Calculations on ZrNbSr2O6 (P4/mmm, no. 123) with MACE-MPA-0 (machine-learned potential) yield a Voigt–Reuss–Hill shear modulus of 76.87 GPa, an E_Hill of 198.4 GPa, a C11 of 254.7 GPa, a C12 of 137.1 GPa, a C13 of 81.04 GPa and a C33 of 314.0 GPa.
With DFT (LDA), we obtain for wurtzite BeTe (P63mc, no. 186) (-3.6% biaxial strain parallel to (0001)) a cell volume per atom of 20 Å3/atom.
Calculations on AlBaSiH (P3m1, no. 156) (+1% equibiaxial strain in (0001), other strain components zero) with DFT-PBE (remark: doubtful) yield a low-frequency dielectric constant of 20.
With WC, we obtain for Pt4GeSi3 (Pm, no. 6) a calculated energy gap of 0.0 eV.